bare Cu(111), surface Cu atom (bonded to 9 Cu, and to S of the adsorbate; level with the adsorbate-free surface's top heavy atom) beside intact adsorbed SO2, coverage 1.14 per nm² by r2SCAN on r2SCAN+rVV10 geometries => Bader charge of Cu (ground state) 0.04 e, Bader charge of Cu (with the core hole, counting its charge) 0.53 e